First-principles data

At the DFT (r2SCAN) level, MoCrRh2 in I4/mmm shows a modulus of rigidity of 122 GPa, a Young's modulus E of 310 GPa, a Poisson's coefficient ν of 0.27, a density of 10.5 g/cc, a K of 227 GPa and an AU of 0.89. At the DFT (r2SCAN) level, K₂NaRhF₆ in No. 225 shows a modulus of rigidity of 27.8 GPa, a Young's modulus E of 70.7 GPa, a Poisson's coefficient ν of 0.27, a density of 3.66 g/cc, a K of 52.0 GPa and an AU of 1.0. Measurements on it find a density of 3.57 g/cm³ (elpasolite, powder).